Crystal  System  Theory  Remark  Result
Si₅₂N₅₆H₁₆ model of Si-rich a-SiN:H with 13% hydrogen content  reaction Si-Si + NH3 → Si-NH2 + H-Si of one molecule with one Si-Si bond, single Si–Si bond (2.43 Å) chosen for a low TS energy, attacked Si with 3 N and 1 Si neighbours, leaving Si with 1 H, 2 N and 1 Si neighbours at angles of 106°, 110° and 117° to the bond  r²SCAN+rVV10  the glass is a bond-switching model  calculated zone-centre energy gap of the cell prior to the molecule's arrival 2.51 eV; calculated reactant-state energy gap of the cell at the Gamma point (molecule alongside) 2.51 eV; calculated band gap Eg of the simulation cell (Γ point, product) 2.41 eV
Ga₂O₃ (amorphous)  reaction Ga-O + NH3 → Ga-NH2 + H-O of one molecule with one Ga-O bond, a single typical 1.84 Å bond between the attacked Ga (bound to 4 O) and the leaving O (bound to 3 Ga, angles to the bond 114° and 114°)  PBE0-D3(BJ) on r²SCAN+rVV10 geometries  a learned potential made the glass  calculated zone-centre energy gap of the cell prior to the molecule's arrival 4.52 eV; calculated reactant-state energy gap of the cell at the Gamma point (molecule alongside) 4.07 eV
SrTiO₃ (amorphous)  reaction Ti-O + HCl → Ti-Cl + H-O of one molecule with one Ti-O bond, Ti–O scission at a site chosen as representative, 1.83 Å bond, target Ti bound to 5 O, leaving-group O shared by 2 Ti and 2 Sr at 90°, 94° and 129° to the cleaved bond  PBE0-D3(BJ) on r²SCAN+rVV10 geometries  a learned potential made the glass; the molecule falls apart with no barrier; the attacked bond doesn't fully break  calculated band gap Eg of the simulation cell (Γ point, product) 5.50 eV
LaAlO₃ (amorphous)  reaction Al-O + CH3OH → Al-OCH3 + H-O of one molecule with one Al-O bond, at one 1.72 Å bond between the attacked Al (bonded to 4 O) and the leaving O (bonded to 1 Al and 2 La, at 103° and 143° to the bond), selected for its low transition state  PBE0-D3(BJ) on r²SCAN+rVV10 geometries  a learned potential made the glass; the attacked bond doesn't fully break; a higher saddle may lie on the way  calculated Eg(Γ) at the transition state 5.92 eV
As₂Se₃ (amorphous)  reaction As-As + HCl → As-Cl + H-As of one molecule with one As-As bond, one 2.48 Å bond taken as representative, with the attacked As bonded to 2 Se and 1 As and the leaving As bonded to 2 Se and 1 As at angles of 97° and 102° to the bond  r²SCAN+rVV10  a learned potential made the glass; the attacked bond doesn't fully break  calculated Eg(Γ) at the transition state 1.12 eV; calculated band gap Eg of the simulation cell (Γ point, product) 1.33 eV
Zn₂SiO₄ (amorphous)  reaction Zn-O + CH3OH → Zn-OCH3 + H-O of one molecule with one Zn-O bond, attack at the Zn of one ZnO4 unit, on a typical 1.97 Å bond whose leaving O is linked to 1 Si and 2 Zn at 117° and 130° to it  PBE0-D3(BJ) on r²SCAN+rVV10 geometries  a learned potential made the glass  calculated zone-centre energy gap of the cell prior to the molecule's arrival 4.85 eV; calculated reactant-state energy gap of the cell at the Gamma point (molecule alongside) 4.78 eV; calculated band gap Eg of the simulation cell (Γ point, product) 4.65 eV
amorphous Si:H at 10 at.% H concentration (cell composition H₁₂Si₁₀₈)  reaction Si-Si + CH3OH → Si-OCH3 + H-Si of one molecule with one Si-Si bond, at a representative 2.29 Å bond whose attacked Si binds 2 H and 2 Si and whose leaving Si binds 4 Si at 101°, 103° and 132° to the bond  PBE0-D3(BJ) on r²SCAN+rVV10 geometries  a learned potential made the glass  calculated zone-centre energy gap of the cell prior to the molecule's arrival 2.44 eV; calculated reactant-state energy gap of the cell at the Gamma point (molecule alongside) 2.39 eV
InGaZnO₄ (amorphous)  reaction Zn-O + H2S → Zn-SH + H-O of one molecule with one Zn-O bond, Zn–O scission at a site chosen as representative, 2.01 Å bond, target Zn bound to 4 O, leaving-group O shared by 2 Zn and 2 In at 107°, 118° and 127° to the cleaved bond  PBE0-D3(BJ) on r²SCAN+rVV10 geometries  a learned potential made the glass; the molecule falls apart with no barrier  calculated band gap Eg of the simulation cell (Γ point, product) 3.18 eV